At the HSE06 on r2SCAN+rVV10 geometries level, layer-ordered wurtzite AlN with In on 8.33% of cation sites, filling one basal plane after the next adjacent one (mechanically free, Al₄₄In₄N₄₈ cell, homogeneous polarity inversion along the layered hexagonal pathway) shows a calculated E_gap (at the transition state) of 4.1 eV.
At the PW6B95-D3(BJ)//ωB97X-D3(BJ) level, the gas-phase insertion reaction of SiCl₂ with SiF₄ giving SiCl₂FSiF₃ (remark: the same calculation in ωB97M-V missed its lab check on activation energies) shows an enthalpy barrier at 298 K with respect to the free reactants on the singlet potential energy surface of 67.0 kJ mol⁻¹.